A Ga atom (bonded to 5 O; to 4 O without the defect; 3.90 Å from the defect) at interstitial H (charge -1; as H on metal; nearest metals Ga at 1.7 Å, Zn at 1.8 Å, Ga at 2.9 Å, Zn at 2.9 Å and Ga at 3.2 Å) in amorphous InGaZnO4 (a-InGaZnO4) was studied in DFT-r2SCAN (remark: such values missed their lab check; a learned potential made the glass; usually not the lowest form at this charge), where its NQCC C_Q for Ga-71 equals 26.6 MHz and its asymmetry parameter η of the electric field gradient tensor equals 0.41. Within DFT-HSE06, an O vacancy with added 2 H near the interface of amorphous Al2O3 on amorphous In3GaZn2O8 (5.2 Å into the amorphous Al2O3 from interface 1) (remark: one site in one model) is found to have a net spin moment, q = +1 of 1 Bohr magnetons and a largest Hirshfeld atomic magnetic moment, on H, in charge state +1 of 0.63 Bohr magnetons. Within DFT-PBEsol, boron-doped wurtzite AlN (16.7% of cation sites) ((0001) thin film under -2% biaxial strain, one quasirandom Al40B8N48 supercell, monodomain state) (remark: not checked against measurements; linear only in small strains; functionals disagree widely) is found to have a piezoelectric tensor element e33 of 0.62 C/m2. Zn_Si in CoSi2 (Fm-3m) was studied in RPBE (remark: not checked against measurements), where its formation energy relative to the most stable Zn site in the extreme Co-rich limit, where a native defect has zero formation energy equals 0.00 eV, its formation energy relative to the most stable Zn site in the extreme Si-rich limit, where a native defect has zero formation energy equals 0.75 eV and its formation energy above that of the most favorable Zn site, for chemical potentials at the middle of their allowed range equals 0.07 eV. An O atom (of a hydroxyl; neighbours In at 2.14 Å (which has 5 O), In at 2.25 Å (6 O); H at 0.989 Å; 0.99 Å from the defect) at interstitial H (charge +1; as a hydroxyl; nearest metals In at 2.7 Å, In at 2.7 Å, In at 2.8 Å, In at 3.1 Å and In at 3.3 Å) in amorphous In2O3 (a-In2O3) (broadened by 1 eV, energy scale aligned to the experimental peak of ZnO) was studied in r2SCAN with a full core hole (remark: such values missed their lab check; a learned potential made the glass; includes a lasting rearrangement of the glass), where its O K-edge onset energy (σ = 0.25 Mb) equals 532.65 eV, its spectral centroid Ec of the oxygen K-edge absorption in the range 528 to 548 eV equals 538.93 eV, its energy position of peak 1 of 2 in the O K-edge X-ray absorption near-edge structure equals 534.8 eV and its energy of the 2nd of 2 maxima in the oxygen K-edge X-ray absorption spectrum equals 537.5 eV. The (V_N–V_Si) defect complex in sinoite (Si2N2O) (charge +1, spin 1, about C1 symmetry, nucleus: O with 2 Si at 1.62 to 1.63 Å, 2.62 Å from the atom with the most spin) was studied in r2SCAN on HSE06 geometries, where its ¹⁷O quadrupole coupling constant equals -4.95 MHz and its local spin population from Voronoi analysis equals 0.047 electrons. The reaction N-H* + Si2H6 → N-SiH2(SiH3)* + H2 on amorphous Si3N4 with 4.3 NH2 and 4.3 NH per nm² (1.16 nm² cell) was studied in ωB97M-V//r2SCAN+rVV10 (remark: not checked against measurements; its edge-sharing tetrahedra may be unusually reactive; one patch of a glass that a learned potential made; the slab has a lower form), where its final-state energy with products adsorbed, relative to reactants at infinite separation equals -0.75 eV, its reaction energy from the separated reactants to the separated products equals -0.67 eV and its E_des of the gaseous product equals 0.07 eV. Within harmonic transition-state theory on rev-vdW-DF2, the MoSi2(110) surface step MoCl2(a) → MoCl(a) + Cl(a) (tetragonal phase, Mo/Si-terminated) (remark: this method missed its lab check on barriers) is found to have a log10 kf(200 °C) in s⁻¹ of 4.2, a log10 kf(300 °C) in s⁻¹ of 5.7, a log10 kf(400 °C) in s⁻¹ of 6.8 and a 300 °C reverse rate constant per site at unit coverages, log10(k/s⁻¹) of 10.3. Within HSE06 ΔSCF on r2SCAN geometries, the (Zn_Ga–H_i) defect complex in β-Ga2O3 (C2/m) (charge 0, on the Ga site with 4 O at 1.84 to 1.87 Å, atom: O with 1 H at 1.03 Å, 2 Ga at 1.90 to 2.03 Å and 1 Zn at 2.05 Å, 1.0 Å from the defect) (remark: such values missed their lab check) is found to have a ΔEB(O 1s) relative to the same site in the perfect lattice of 1.36 eV and an O 1s core-level binding energy shift relative to the average over O sites in the perfect crystal of 1.49 eV. Within rev-vdW-DF2 on r2SCAN+rVV10 geometries, one H2O molecule in C96H54 model of a-C:H at 36 at% H (bottleneck of one simulation cell, 21-membered C ring, centred 1.31 Å from the closest atom of the pristine glass, closest contact H···C 1.73 Å) (remark: not checked against measurements; the glass is a bond-switching model; for the intact gas, which may also react with the glass) is found to have a permeation barrier (highest point on the lowest-barrier path through the glass, relative to the free gas) of 0.98 eV and a bottleneck energy of the easiest diffusion path through the glass, relative to the most stable site of 1.49 eV. Within r2SCAN+rVV10, the removal of one surface atom as SiO(g) on dimerized Si0.5Ge0.5(100) (2×1) with one Cl at each end of every dimer, after O adsorption at an areal density of 1.6 atoms per nm² (cell area 1.23 nm²) (remark: not checked against measurements; a rebuilt layer, which a real surface needn't reach; an upper bound; one random arrangement of the alloy) is found to have a lowest removal energy found among the sites, with any ligands supplied by the surface of 4.83 eV. the gas-phase dissociative ionization e⁻ + SeCl(SH) → Se(SH) + Cl⁺ + 2 e⁻ was studied in B2GP-PLYP-D3(BJ)//ωB97X-D3(BJ) (remark: not checked against measurements), where its thermochemical threshold at 0 K equals 15.20 eV. sigma-9 (114)[1-10] symmetric tilt grain boundary in bcc Mo containing Ge (solute replacing Mo at 1.9 Å from the GB plane, coverage of 1 atom per 0.84 nm²) was studied in DFT-r2SCAN (remark: this method missed its lab check), where its energy of the segregated solute minus that of the solute on a substitutional site in bulk Mo equals -0.36 eV. Within RPBE//r2SCAN+rVV10, the reaction Hf(hfac)* + F* + Hhfac(g) → Hf(hfac)2* + HF(g) at a top Hf atom (originally bonded to 6 F) on non-crystalline HfF4 (cell area 1.39 nm²) (remark: not checked against measurements; a state may be metastable; one site of one small amorphous model) is found to have a reaction energy of the ligand uptake step of 1.80 eV. The model's 6 O atoms bonded to one Hf and one Si in the amorphous HfO2 in a stack of HfO2/SiO2 on Si(110) was studied in PBEsol on HSE06 geometries (remark: atoms' shifts narrowly missed their lab check; one small model of the interface; includes this model's interface dipole), where its mean O 1s core-electron binding energy (CEBE) shift in the initial-state picture, relative to the mean CEBE inside the amorphous SiO2 atop the channel equals -0.51 eV, its min. ΔEB(O 1s) (initial state, relative to mean EB inside amorphous SiO2 on the channel top surface) equals -0.90 eV and its maximum initial-state O 1s core-level shift relative to the mean line inside the amorphous SiO2 on the upper face of the channel equals -0.06 eV. Within harmonic transition-state theory on rev-vdW-DF2, the reaction HCHO* → HCO* + H* on Co/Si-terminated CoSi(100) (remark: this method missed its lab check on barriers) is found to have a log10 kf(200 °C) in s⁻¹ of 9.5, a log10 kf(300 °C) in s⁻¹ of 10.1, a log10 kf(400 °C) in s⁻¹ of 10.6, a 300 °C reverse rate constant per site at unit coverages, log10(k/s⁻¹) of 10.6 and a log10 of the reactive sticking probability at 300 °C of 0.0. Within HSE06 on r2SCAN geometries, an O atom (bonded to 1 In and 2 Ga; 3.04 Å from the defect) at interstitial H (charge -1; as H on metal; nearest metals Zn at 1.6 Å, In at 2.1 Å, Ga at 2.4 Å, Ga at 3.1 Å and Ga at 3.2 Å) in amorphous In-Ga-Zn oxide (In:Ga:Zn = 1:3:2) (remark: such values missed their lab check; a learned potential made the glass; usually not the lowest form at this charge; includes a lasting rearrangement of the glass) is found to have a nuclear quadrupole coupling constant C_Q of ¹⁷O of 5.57 MHz. NEt3 adsorbed on dried amorphous SiO2, with strained, exposed Si and 1.4 free OH per nm² (adsorbed without dissociation, 0.69/nm²) was studied in RPBE-D3//r2SCAN+rVV10 (remark: the same calculation in r2SCAN+rVV10 missed its lab check; one small patch, and a learned potential made the glass; the surface is metastable, as it has a lower form), where its adsorption energy (negative if bound) equals -1.63 eV. Cl substituting for Ni at the Σ5 (210)[001] symmetric tilt grain boundary in fluorite NiSi2 (solute replacing Ni at 0.6 Å from the GB plane, coverage of 1 atom per 1.30 nm²) was studied in DFT-r2SCAN (remark: not checked against measurements; the solute relaxes over 1 Å off that site), where its solute segregation energy, referenced to a substitutional site in bulk NiSi2 (negative values favour segregation) equals -2.46 eV. Within DFT-r2SCAN, polar orthorhombic (Pca2_1) Hf0.5Zr0.5O2, Al on 6.25% of cation sites, Sc on 6.25% of cation sites, compensating O vacancies on 3.12% of O sites (fully relaxed, one Hf14Zr14Al2Sc2O62 SQS, uniform switching through the tetragonal P4_2/nmc structure) (remark: not checked against measurements; a more distorted form of the stress-free polar phase is lower; probably an upper bound) is found to have a polarisation switching barrier of 49.0 meV per formula unit. Within ωB97M-V//ωB97X-D3(BJ), the electron-attachment-induced cleavage of vapor-phase CoOBr into neutral CoO and the atomic bromine anion (remark: not checked against measurements) is found to have a thermochemical threshold at 0 K of 0.07 eV. Within r2SCAN+rVV10, N2H4 adsorbed on amorphous Al2O3 (F: 7.2 nm⁻²) (adsorbed without dissociation, 0.90/nm²) (remark: one small patch, and a learned potential made the glass; the surface is metastable, as it has a lower form) is found to have a d_min(N_ads-Al_surf) of 2.02 angstrom, a largest change in N-N bond length on adsorption of 0.013 angstrom and a largest change in N-H bond length on adsorption of 0.007 angstrom. Within scalar-relativistic PBE0, a pair of neutral Cl and Zr atoms in vacuum (ΔE = E_pair − ΣE_atom, lowest electronic state identified) (remark: not checked against measurements) is found to have a pair potential V(r) at r = 2 Å of -3.745 eV. Zn4Pd13La6 (Im-3m) (after r2SCAN structural relaxation) was studied in r2SCAN + SOC, where its specific Sharvin conductance, (001) plane equals 0.261 ×10¹⁵ S/m², its specific Sharvin conductance, (110) plane equals 0.265 ×10¹⁵ S/m² and its specific Sharvin conductance, (111) plane equals 0.269 ×10¹⁵ S/m².